First-principles data

We ran r2SCAN-D4//ωB97X-D3(BJ) on the gas-phase ion-pair process e⁻ + CF3NF2 → CF3⁺ + NF2⁻ + e⁻ (parent molecule: pentafluoromethylamine) (remark: not checked against measurements) and found that its reaction threshold energy from thermochemistry at 0 K is 10.66 eV.

When the gas-phase dissociative ionization e⁻ + AlMe(NMe2) → Al(NMe2) + CH3⁺ + 2 e⁻ is calculated with ωB97M-V//ωB97X-D3(BJ) (remark: not checked against measurements), the reaction threshold energy from thermochemistry at 0 K is 11.27 eV.

When the gas-phase dissociative ionization e⁻ + OsO2Cl → OsO2 + Cl⁺ + 2 e⁻ is calculated with PBE0-D3(BJ)//ωB97X-D3(BJ) (remark: not checked against measurements), the reaction threshold energy from thermochemistry at 0 K is 17.11 eV.

We ran ωB97M-V//ωB97X-D3(BJ) on the gas-phase dissociative ionization e⁻ + RuH2(CO)3 → RuH(CO)3⁺ + H + 2 e⁻ (remark: not checked against measurements) and found that its reaction threshold energy from thermochemistry at 0 K is 10.08 eV.

We ran CCSD(T)//ωB97X-D3(BJ) on the gas-phase dissociative ionization e⁻ + InCl2(AsH3) → InCl2⁺ + AsH3 + 2 e⁻ (remark: not checked against measurements) and found that its reaction threshold energy from thermochemistry at 0 K is 8.45 eV.

We ran r2SCAN-D4//ωB97X-D3(BJ) on the gas-phase dissociative electron attachment e⁻ + PhCN → C7H4N⁻ (SMILES N#Cc1[c]cccc1) + H (parent molecule: benzonitrile) (remark: not checked against measurements) and found that its reaction threshold energy from thermochemistry at 0 K is 2.92 eV.

We ran PBE0-D3(BJ)//ωB97X-D3(BJ) on the gas-phase dissociative electron attachment e⁻ + C4F10 → n-C4F9 + F⁻ (parent molecule: decafluorobutane) (remark: not checked against measurements) and found that its reaction threshold energy from thermochemistry at 0 K is 1.88 eV.

We ran B2GP-PLYP-D3(BJ)//ωB97X-D3(BJ) on the gas-phase EI fragmentation MoHF2 + e⁻ → [MoF2]⁺ + H + 2e⁻ (remark: not checked against measurements) and found that its reaction threshold energy from thermochemistry at 0 K is 11.36 eV.

We ran r2SCAN-D4//ωB97X-D3(BJ) on the gas-phase ion-pair formation e⁻ + AlH2(NMe3) → AlH(NMe3)⁺ + H⁻ + e⁻ (remark: not checked against measurements) and found that its reaction threshold energy from thermochemistry at 0 K is 8.07 eV.

When the gas-phase dissociative ionization e⁻ + MoCp(CO) → Mo(CO) + Cp⁺ + 2 e⁻ is calculated with ωB97M-V//ωB97X-D3(BJ) (remark: not checked against measurements; a ground state's spin is unsure), the reaction threshold energy from thermochemistry at 0 K is 12.45 eV.

We ran B2GP-PLYP-D3(BJ)//ωB97X-D3(BJ) on the gas-phase dissociative ionization e⁻ + BCl2Br → BClBr + Cl⁺ + 2 e⁻ (remark: not checked against measurements) and found that its reaction threshold energy from thermochemistry at 0 K is 17.87 eV.

We ran CCSD(T)//ωB97X-D3(BJ) on the gas-phase dissociative ionization e⁻ + ZrI4 → ZrI3 + I⁺ + 2 e⁻ (remark: not checked against measurements; includes a large, rough spin-orbit shift) and found that its reaction threshold energy from thermochemistry at 0 K is 13.62 eV.

When the gas-phase dissociative electron attachment e⁻ + tBuCOOH → (CH3)3CCO2 + H⁻ (parent molecule: pivalic acid) is calculated with B2GP-PLYP-D3(BJ)//ωB97X-D3(BJ) (remark: not checked against measurements), the reaction threshold energy from thermochemistry at 0 K is 4.01 eV.

When the gas-phase dissociative ionization e⁻ + SnH3(NEt2) → SnH2(NEt2)⁺ + H + 2 e⁻ is calculated with PBE0-D3(BJ)//ωB97X-D3(BJ) (remark: not checked against measurements), the reaction threshold energy from thermochemistry at 0 K is 9.35 eV.

We ran PBE0-D3(BJ)//ωB97X-D3(BJ) on the gas-phase dissociative electron attachment e⁻ + OsMe2 → OsMe⁻ + CH3 (remark: not checked against measurements; a ground state's spin is unsure) and found that its reaction threshold energy from thermochemistry at 0 K is 1.71 eV.

When gas-phase negative ion formation via e⁻ + MoBr2 → MoBr⁻ + Br is calculated with CCSD(T)//ωB97X-D3(BJ) (remark: not checked against measurements), the reaction threshold energy from thermochemistry at 0 K is 1.92 eV.

When the gas-phase dissociative electron attachment e⁻ + InCl(OtBu) → In(OtBu) + Cl⁻ is calculated with B2GP-PLYP-D3(BJ)//ωB97X-D3(BJ) (remark: not checked against measurements), the reaction threshold energy from thermochemistry at 0 K is -1.55 eV.

We ran B2GP-PLYP-D3(BJ)//ωB97X-D3(BJ) on gas-phase negative ion formation via e⁻ + SiHBrI2 → SiBrI2⁻ + H (remark: not checked against measurements) and found that its reaction threshold energy from thermochemistry at 0 K is 0.34 eV.

We ran r2SCAN-D4//ωB97X-D3(BJ) on the gas-phase ion-pair formation e⁻ + Co(CO)(NO)(SMe2) → Co(CO)(NO)⁻ + Me2S⁺ + e⁻ (remark: not checked against measurements) and found that its reaction threshold energy from thermochemistry at 0 K is 8.34 eV.

When the Ga(OAc)2⁻ (rearranged structure) + OAc product channel of electron attachment to Ga(OAc)3 in the gas phase is calculated with ωB97M-V//ωB97X-D3(BJ) (remark: not checked against measurements), the reaction threshold energy from thermochemistry at 0 K is 2.29 eV.

When the gas-phase ion-pair formation e⁻ + SiCl2(NMe2) → SiCl2⁻ + NMe2⁺ + e⁻ is calculated with ωB97M-V//ωB97X-D3(BJ) (remark: not checked against measurements; a ground state's spin is unsure; the ion is taken intact, though it has a lower isomer), the reaction threshold energy from thermochemistry at 0 K is 9.86 eV.

We ran ωB97M-V//ωB97X-D3(BJ) on dissociative ionization of gaseous IrO2Br2 into IrO2Br + Br⁺ + 2 e⁻ by electron impact (remark: not checked against measurements) and found that its reaction threshold energy from thermochemistry at 0 K is 12.51 eV.

We ran ωB97M-V//ωB97X-D3(BJ) on the gas-phase dissociative ionization e⁻ + MoOCl(NEt2) → MoCl(NEt2) + O⁺ + 2 e⁻ (remark: not checked against measurements; a ground state's spin is unsure) and found that its reaction threshold energy from thermochemistry at 0 K is 20.23 eV.

When the gas-phase ion-pair formation e⁻ + PH2(OMe) → PH2⁻ + OCH3⁺ (rearranged) + e⁻ is calculated with r2SCAN-D4//ωB97X-D3(BJ) (remark: not checked against measurements), the reaction threshold energy from thermochemistry at 0 K is 9.37 eV.

When the gas-phase dissociative electron attachment e⁻ + TaClBr → TaBr⁻ + Cl is calculated with PBE0-D3(BJ)//ωB97X-D3(BJ) (remark: not checked against measurements; includes a large, rough spin-orbit shift; a ground state's spin is unsure), the reaction threshold energy from thermochemistry at 0 K is 3.94 eV.

When the gas-phase dissociative electron attachment e⁻ + AsH2Et → AsHEt + H⁻ is calculated with PBE0-D3(BJ)//ωB97X-D3(BJ) (remark: not checked against measurements), the reaction threshold energy from thermochemistry at 0 K is 2.43 eV.

We ran ωB97M-V//ωB97X-D3(BJ) on the dissociative attachment process e + MoH2F → F⁻ + MoH2 in the gas phase (remark: not checked against measurements) and found that its reaction threshold energy from thermochemistry at 0 K is 1.90 eV.

When the gas-phase EI fragmentation HfO(OH) + e⁻ → [Hf(OH)]⁺ + O + 2e⁻ is calculated with B2GP-PLYP-D3(BJ)//ωB97X-D3(BJ) (remark: not checked against measurements), the reaction threshold energy from thermochemistry at 0 K is 13.93 eV.

We ran B2GP-PLYP-D3(BJ)//ωB97X-D3(BJ) on the gas-phase ion-pair formation e⁻ + Ni(CNMe) → Ni⁺ + CNMe⁻ (as loosely held pieces) + e⁻ (CNMe: methyl isocyanide) (remark: not checked against measurements) and found that its reaction threshold energy from thermochemistry at 0 K is 10.43 eV.

We ran B2GP-PLYP-D3(BJ)//ωB97X-D3(BJ) on the gas-phase ion-pair formation e⁻ + GeEtCl → GeCl⁻ + C2H5⁺ + e⁻ (remark: not checked against measurements) and found that its reaction threshold energy from thermochemistry at 0 K is 9.38 eV.

When the gas-phase electron-impact dissociative ionization e + InCl2(OH) → InCl2⁺ + OH + 2e is calculated with ωB97M-V//ωB97X-D3(BJ) (remark: not checked against measurements), the reaction threshold energy from thermochemistry at 0 K is 11.57 eV.

We ran B2GP-PLYP-D3(BJ)//ωB97X-D3(BJ) on the gas-phase dissociative electron attachment e⁻ + COCl2 → CCl2⁻ + O (remark: not checked against measurements) and found that its reaction threshold energy from thermochemistry at 0 K is 5.56 eV.